Simulation summary

We ran r2SCAN + spin-orbit coupling on hole carriers in Sr₂BiV₃O₁₁ (space group P1̄, No. 2) (remark: The holes are so heavy that they may hop rather than move in bands, which the calculation assumes) and found that its thermopower S with 1e+18 carriers/cm³ at 600 K is 724 μV K⁻¹, its thermopower S with 1e+19 carriers/cm³ at 600 K is 526 μV K⁻¹, its thermopower S with 1e+20 carriers/cm³ at 600 K is 327 μV K⁻¹ and its thermopower S with 1e+21 carriers/cm³ at 600 K is 124 μV K⁻¹. When Ba₂Y₃Si₂O₈F₅ (space group Pba2, No. 32) (temperature: 300 K) is calculated with r²SCAN, the median mean free path of heat-carrying phonons is 23 nm, the v_median of heat-carrying phonons is 2.5 km/s and the median τ of heat-carrying phonons is 9.3 ps. When Ca₂Hf₇O₁₆ (space group R3̄, No. 148) is calculated with r²SCAN, the Δa/a_0 in percent at a ΔV/V_0 of 1% is 0.33 and the linear strain along c (%) per 1% increase in volume is 0.34. When Sr₃FeScO₆ (space group R3̄c, No. 167) (temperature: 600 K) is calculated with r2SCAN+U, the median velocity of phonons carrying heat along the worst-conducting direction is 2.6 km/s and the median τ of heat-carrying phonons along the direction of lowest κ is 3.9 ps. When Ba3Ge2B6O16 (space group P-1) is calculated with r²SCAN, the rms displacement of Ba along one axis at 0 K is 3.8 pm and the rms displacement of Ba along one axis at 300 K is 9.2 pm. We ran r²SCAN on Hf₂ZrNi₄Sb₄ (space group I4̄2m, No. 121) and found that its constant-volume specific heat capacity at 298 K is 0.221 J/(g K). When hole carriers in svyatoslavite (CAS2) is calculated with r2SCAN + spin-orbit coupling (remark: The holes are so heavy that they may hop rather than move in bands, which the calculation assumes), the thermopower S with 1e+18 carriers/cm³ at 900 K is 806 μV K⁻¹, the thermopower S with 1e+19 carriers/cm³ at 900 K is 608 μV K⁻¹, the thermopower S with 1e+20 carriers/cm³ at 900 K is 410 μV K⁻¹ and the thermopower S with 1e+21 carriers/cm³ at 900 K is 214 μV K⁻¹. We ran r2SCAN+U and HSE06 on NbV₃O₈ (space group Cm, No. 8) and found that its high-frequency relative permittivity is 5.03, its ionic dielectric constant is 10.5, its optical index n is 2.24, its birefringence δ is 0.154, its R (below E_g) is 0.147 and its electronic polarizability volume is 20.0 Å³ per formula unit. When hole carriers in Zr₃Pd₄Bi₂Sb₂ (space group I4̄2m, No. 121) is calculated with HSE06 + spin-orbit coupling, the thermopower S with 1e+18 carriers/cm³ at 600 K is 660 μV K⁻¹, the thermopower S with 1e+19 carriers/cm³ at 600 K is 467 μV K⁻¹, the thermopower S with 1e+20 carriers/cm³ at 600 K is 275 μV K⁻¹ and the thermopower S with 1e+21 carriers/cm³ at 600 K is 112 μV K⁻¹. We ran HSE06 + spin-orbit coupling on electrons as charge carriers in tin niobate (SnNb₂O₆) (space group C2/c, No. 15) and found that its thermopower S with 1e+18 carriers/cm³ at 900 K is -795 μV K⁻¹, its thermopower S with 1e+19 carriers/cm³ at 900 K is -597 μV K⁻¹, its thermopower S with 1e+20 carriers/cm³ at 900 K is -399 μV K⁻¹ and its thermopower S with 1e+21 carriers/cm³ at 900 K is -203 μV K⁻¹. When wurtzite aluminium nitride (space group P6₃mc, No. 186) is calculated with r²SCAN, the rms vibrational amplitude of aluminum along a single axis at T = 0 K is 0.041 angstrom and the rms vibrational amplitude of nitrogen along a single axis at T = 0 K is 0.047 angstrom. We ran r2SCAN+rVV10 on TlCu(SO₄)(OH) (space group P2₁/m, No. 11) and found that its centroid of the Tl-projected phonon DOS is 45 cm⁻¹, its centroid of the Cu-projected phonon DOS is 198 cm⁻¹, its centroid of the H-projected phonon DOS is 1676 cm⁻¹, its centroid of the S-projected phonon DOS is 657 cm⁻¹ and its centroid of the O-projected phonon DOS is 484 cm⁻¹. When Ba₆PtS₅ (space group C2/m, No. 12) is calculated with r2SCAN+rVV10, the √⟨u_a²⟩ of Ba at 298 K is 0.103 angstrom, the root mean square displacement (RMSD) of Ba along the crystallographic b axis at 298 K is 0.102 angstrom, the rms vibrational amplitude of barium in the c direction at 298 K is 0.103 angstrom, the √⟨u_a²⟩ of Pt at 298 K is 0.117 angstrom, the root mean square displacement (RMSD) of Pt along the crystallographic b axis at 298 K is 0.116 angstrom and the rms vibrational amplitude of platinum in the c direction at 298 K is 0.117 angstrom. When Al₂TiCl₈ (space group C2/c, No. 15) is calculated with r2SCAN+U+rVV10 and HSE06, the maximum polar LO phonon wavenumber is 572 cm⁻¹. When hole carriers in double half-Heusler Ti₂Ni₂InSb is calculated with r2SCAN + spin-orbit coupling (remark: The undoped crystal's own electrons and holes change the coefficient by 10 μV/K or more up to 10¹⁹ per cm³ at 600 K and up to 10²⁰ at 900 K, and the second set's often at heavier doping and lower temperature too. Those values, of which some even have their sign reversed, hang on the gap, and on giving electrons and holes the same relaxation time. HSE06 gives these bands a gap of 0.60 eV), the thermopower S with 1e+18 carriers/cm³ at 600 K is -40 μV K⁻¹, the thermopower S with 1e+19 carriers/cm³ at 600 K is 439 μV K⁻¹, the thermopower S with 1e+20 carriers/cm³ at 600 K is 369 μV K⁻¹ and the thermopower S with 1e+21 carriers/cm³ at 600 K is 178 μV K⁻¹. We ran r²SCAN on barium divanadate (Ba₂V₂O₇) (space group P1̄, No. 2) and found that its low-frequency dielectric constant is 14.3.